DFT results

At the MACE-MPA-0 (machine-learned potential) level, BaCuAgO2 (space group C2/c) shows an isotropic aggregate VS of 1.592 km s⁻¹ and a Debye temperature from elastic constants of 202.6 K.
At the PET-OMat-S+D3(BJ) (machine-learned potential) level, Y2GeBr2 (space group #166) (remark: without LO-TO splitting) shows a highest-frequency Γ mode without LO–TO splitting of 229 cm-1.